First-principles data

According to MACE-MPA-0 (machine-learned potential), the (110) surface of half-Heusler LuPtSb (space group F-43m) (11.4 Å film) has a γ_surf of 1.08 J/m2.

According to r2SCAN+D3(BJ)-ATM, a neutral Cu vacancy (site 2 of 3) in CaCu12 (space group C2/m) (26-atom cell, Ca-rich) has an E_form of 0.92 eV.